Q: What does DFT (PBEsol) give for LiPtInGa [F-43m] (on the lattice of LiPtAgGa) (remark: without LO-TO splitting)?
A: The highest optical phonon frequency at Γ is 366 cm⁻¹.

Task: estimate the MACE-MPA-0 (machine-learned potential) result for 4H-Au [P63/mmc] (remark: without LO-TO splitting).
Answer: highest optical phonon frequency at Γ 131 cm⁻¹